Simulation summary

1. amorphous InGaZnO4 (a-InGaZnO4), Ga atom (bonded to 5 O; 2.67 Å from the defect) at interstitial H (charge -1; as a hydroxyl; nearest metals Ga at 2.5 Å, Ga at 2.7 Å, In at 2.7 Å, Zn at 2.7 Å and Ga at 2.8 Å): r2SCAN meta-GGA (remark: not checked against measurements; a learned potential made the glass; it may ionize in a larger cell; metals trap two of the electrons, and in HSE06 such forms are almost never as stable as charge +1; includes a lasting rearrangement of the glass; without the cell's charged background, about 0.2 eV higher per unit of positive charge; with the core hole its sign may differ) Ga 1s BE shift (initial state only) vs. mean Ga BE of the defect-free film 0.30 eV, ΔE_B(Ga 1s, initial state) with respect to the same site in the defect-free cell -0.13 eV
2. amorphous SiO2 surface with an OH density of 4.1 nm⁻², reaction C2H5O* + H* → EtOH at a full inhibitor layer of ethanol (bound by EtOH + OH* → C2H5O* + H2O; 3.4 per nm²), slab cell with a surface area of 1.45 nm²: r²SCAN+rVV10 (remark: this method missed its lab check on layers' densities and losses; one patch of a glass that a learned potential made; the slab has a lower form) E_rxn, separated final state 2.22 eV